Computed values

[r²SCAN] tetragonal ordered Hf0.5Zr0.5Ir3 (P4/mmm): bulk modulus = 296 GPa
[r²SCAN] CaAuZn2Ga (Imm2): bulk modulus = 73 GPa